First-principles data

Compound; Symmetry; Theory; Result
triclinic CsSbBrF₃; P1̄; r2SCAN meta-GGA; "magnitude of CQ(Sb) 414 MHz; frequency of the uppermost Sb NQR line 123 MHz; Vzz at the Br nucleus -10.8 ×10²¹ V/m²; η of the EFG at Br 0.20; magnitude of CQ(Br) 80.8 MHz; frequency of the uppermost Br NQR line 40.6 MHz"
orthorhombic PtPdMg₂; Cmmm; r2SCAN meta-GGA; "magnitude of CQ(Pd) 72.7 MHz; frequency of the uppermost Pd NQR line 20.5 MHz"
TiVN2; P4/mmm; r2SCAN meta-GGA; "magnitude of CQ(V) 0.843 MHz; frequency of the uppermost V NQR line 0.162 MHz"
Zn3Cr4PaO12; Im-3; r2SCAN+U; "magnitude of CQ(Cr) 3.75 MHz; frequency of the uppermost Cr NQR line 2.06 MHz; Vzz at the O nucleus -3.76 ×10²¹ V/m²; η of the EFG at O 0.42; magnitude of CQ(O) 2.33 MHz; frequency of the uppermost O NQR line 0.675 MHz"
monoclinic UCu₂Na₂S₄; C2/m; r2SCAN meta-GGA; "magnitude of CQ(Cu) 5.84 MHz; frequency of the uppermost Cu NQR line 3.22 MHz"
orthorhombic CrCuGeS₄; Imma; r2SCAN meta-GGA; "magnitude of CQ(Cr) 2.46 MHz; frequency of the uppermost Cr NQR line 1.24 MHz; Vzz at the Ge nucleus -2.18 ×10²¹ V/m²; η of the EFG at Ge 0.30; magnitude of CQ(Ge) 10.3 MHz; frequency of the uppermost Ge NQR line 1.71 MHz"
tetragonal AlNi₇As₂; I4/mmm; r2SCAN meta-GGA; "magnitude of CQ(As) 2.51 MHz; frequency of the uppermost As NQR line 1.25 MHz"